Calculated properties

crystal	symmetry	theory	density [g/cm³]	mean distance to the nearest neighbour [Å]	lattice constant a [Å]	lattice constant c [Å]	mean distance from the Pt site to its 9 nearest neighbours [Å]
Ti6Ge2Pt	P-62m	r²SCAN	7.051	2.631	7.190	3.301	2.666